cubic copper (Fm$\bar{3}$m, cubic), (335) face, vicinal to (111), no surface reconstruction
functional: LDA on rescaled PBEsol geometries
remark: not checked against measurements
vacuum work function: 4.96 eV
lab value: Cu (Fm-3m): work function 4.6 eV (approximate value)